First-principles data

Zn2MnSbO6 [P2_1/m]
functional: r²SCAN+U
3d-projected electron count per Zn site in the occupied bands: 9.9
Zn 3d-band center vs. VBM (occupied states): -5.30 eV
3d-projected electron count per Mn site in the occupied bands: 4.9
Mn 3d-band center vs. VBM (occupied states): -3.72 eV
5s-projected electron count per Sb site in the occupied bands: 0.7
Sb 5s-band center vs. VBM (occupied states): -9.13 eV

Cs5Pt2At [I4/mcm]
functional: r²SCAN
5p-projected electron count per Cs site in the occupied bands: 6.0
Cs 5p-band center vs. VBM (occupied states): -9.05 eV
5d-projected electron count per Pt site in the occupied bands: 9.7
Pt 5d-band center vs. VBM (occupied states): -0.28 eV
6p-projected electron count per At site in the occupied bands: 5.7
At 6p-band center vs. VBM (occupied states): -2.74 eV

Gd2CoSn4 [Amm2]
functional: r²SCAN
5s-projected electron count per Sn site in the occupied bands: 1.4
band center ε_5s − EF of occupied Sn states: -7.57 eV
5p-projected electron count per Sn site in the occupied bands: 2.7
band center ε_5p − EF of occupied Sn states: -2.84 eV

K2Y4Sn2S11 [P4/ncc]
functional: r²SCAN+rVV10
3p-projected electron count per K site in the occupied bands: 6.0
K 3p-band center vs. VBM (occupied states): -12.51 eV
4d-projected electron count per Y site in the occupied bands: 1.8
5s-projected electron count per Sn site in the occupied bands: 1.2
Sn 5s-band center vs. VBM (occupied states): -7.53 eV
5p-projected electron count per Sn site in the occupied bands: 1.9